DFT results

| Compound | Space group | Case | Functional | Spin population summed over all C atoms [electrons] | Spin population summed over all F atoms [electrons] | Spin population summed over all Si atoms [electrons] |
|---|---|---|---|---|---|---|
| 4H-SiC | P63mc | F on C's site next to a vacancy of Si, 4H polytype, charge -2, spin 1/2, on the hexagonal site of Si and the quasi-cubic site of C, about C1 symmetry | HSE06 | 0.94 | 0.01 | 0.05 |